Simulation summary

Crystal, Space group, System, Method, Remark, Density of electronic states g(E) within roughly 0.2 eV on either side of the Fermi level [states/eV per atom]
NaBi, -, "(110)-oriented film, parent-cubic {100} orientation, thickness of about 12 Å, with replacement of the outermost sodium by silver", PBE+rVV10L, doubtful, 0.567
CuIn₄, #68, "(110) surface, 11.0 Å slab", GGA-PBEsol, -, 0.387
ordered Mo₀.₇₅W₀.₂₅Si₂, #71, "(010) surface, 11.8 Å slab", GGA-PBEsol, -, 0.408
RuCuAl4, I422, "(100) surface, 11.9 Å film", GGA-PBEsol, -, 0.518
Ta3CN2, Amm2, "(010) surface, 13.8 Å film", GGA-PBE, -, 0.369
B2 PtAl, Pm-3m, "(110) surface, 10.9 Å film", DFT-LDA, -, 0.409
WC-type NbN, P-6m2, "(11-20) surface, 5.9 Å film", GGA-PBEsol, -, 0.623
MoReS₄, #8, -, GGA-PBE, -, 0.444